1. AlGaIn₂Se₄, 2D slab: PBE (remark: doubtful) ionization potential 5.98 eV
2. monoclinic ordered W₀.₅Mo₀.₅O₂ in Cm, 2D slab, 1 layer: r²SCAN+rVV10 ionization potential 6.90 eV